low quartz (SiO2), Al substitutional on Si neighboring a F substitutional on O (Al_Si–F_O), charge +1, spin 1/2, about C1 symmetry, nucleus: Si with 4 O at 1.59 to 1.65 Å, 1.65 Å from the atom with the most spin; HSE (remark: HSE06, which gave the structure, may spread the hole too far; the isotropic part lacks core polarization); ²⁹Si Fermi contact term: 21.0 MHz; axial spin-dipolar term b of the ²⁹Si A-tensor (A∥ = a_iso + 2b): -0.48 MHz
gallium silicate model compound Si(OH)3-OGa(OH)2(H2O) undergoing Si–O cleavage by HF in aqueous medium, 3 additional explicit H₂O, etchant at 1 mol L⁻¹, associative reaction path; B3LYP-D4/C-PCM (remark: this method missed its lab check; the metal has fewer neighbors than in many solids, so may react far more easily than its film; the metal may hold too few waters; forms with a further bridge, which can be much lower, were left out); free energy rise between the two structures that determine the ωB97M-V barrier (25 °C): 66.9 kJ mol⁻¹
RuSi (Pm-3m, cubic), isolated [111] wire in vacuum, 0.56 nm in diameter,, 10 atoms/cell, cell formula Ru5Si5, 300 K, I ∥ wire axis; r²SCAN (remark: not checked against measurements; magnetic here, unlike the bulk, perhaps spuriously); Sharvin conductance: 1.57 G₀; Sharvin conductance per unit area: 0.495 ×10¹⁵ S/m²; ballistic conductance per area normalized to the bulk value: 1.14; conductivity relative to bulk at the same constant relaxation time: 0.396; majority-spin fraction of the ballistic conductance: 68 %
SiO2 on diamond(111), O atom (bonded to 1 C at 1.41 Å and 1 Si at 1.61 Å with an angle of 115°; 0.7 Å into the amorphous SiO2 from the interface) in a stack; PBEsol ΔSCF on HSE06 geometries (remark: atoms' shifts narrowly missed their lab check; one small model of the interface); O 1s binding energy shift relative to the average inside the amorphous SiO2: -1.35 eV; initial-state O 1s core-level shift with respect to the average line position inside the a-SiO2: -0.85 eV; O 1s binding-energy shift due to final-state effects (reference: average line inside the amorphous SiO2 film): -0.50 eV